- La2Zr2O5Te2 (space group #139): SevenNet-0 (machine-learned potential) shear modulus (Hill average) 32.45 GPa, Young's modulus (Hill average) 84.78 GPa, elastic constant C11 154.6 GPa, elastic constant C12 54.29 GPa, elastic constant C13 51.47 GPa, elastic constant C33 75.67 GPa
- FePTe (space group P21/c), (001) surface, 8.2 Å film: GGA-PBEsol work function 4.71 eV
- Ag4In5 (space group #12): PET-OMat-S (machine-learned potential) (remark: without LO-TO splitting) highest zone-center phonon frequency 151 cm⁻¹
- YAgS2 (space group P3m1): HISS calculated band gap 3.65 eV
- GaAl4As2Sb3 (space group #160), Se_Sb defect (next to 3 Al and 1 Ga), 1/12 substitution: GGA-PBEsol calculated widest gap near the Fermi level 0.373 eV, calculated gap between filled and empty levels 0.000 eV
- (110) half-Heusler TiRhSb surface, 4.3 Å thick layer: BEEF-vdW ionization potential 4.46 eV
- CuAl5 (space group P4/mmm), (101) surface, 10.9 Å film: HSE (remark: doubtful) density of states within about 0.2 eV of the Fermi level 0.362 states/eV per atom
- V2Se3 (space group #11): r²SCAN density of states within about 0.4 eV of the Fermi level 0.673 states/eV per atom
- PdCd, film with its surfaces parallel to the (110) planes, ~11 Å thick, outermost Cd replaced by Zn: GGA-PBEsol (remark: doubtful) density of states within about 0.2 eV of the Fermi level 0.403 states/eV per atom
- Ti2MoCu (space group #225), V_Cu (q = 0) defect, 32-atom simulation cell, with respect to the elemental phases: PET-OMAD-S (machine-learned potential) formation energy 1.90 eV
- BaIrGaO6 (space group #149): MACE-MPA-0 (machine-learned potential) elastic constant C44 26.89 GPa, Poisson's ratio (Hill average) 0.340, longitudinal speed of sound in a polycrystal 4.330 km/s, transverse speed of sound in a polycrystal 2.133 km/s, elastic Debye temperature 285.6 K
- antifluorite Li2O, Mo_Li defect, 1/32 substitution: r2SCAN+rVV10 calculated gap between filled and empty levels 1.478 eV
- (100) Li4CuNBr2 surface (space group #71), 3.6 Å thick layer: HSE electron affinity 2.32 eV
- (10-10) Sr2MgS3 surface (space group #164), 3.5 Å thick layer: PET-OMat-S (machine-learned potential) surface energy 0.84 J/m²
- MgY4AuZn2 (space group #166), Y_Mg (q = 0) defect, 32-atom supercell: r²SCAN density of states within about 0.4 eV of the Fermi level 0.752 states/eV per atom
- BeIn2GeN4 (space group #121): DD-RSH-CAM calculated band gap 2.07 eV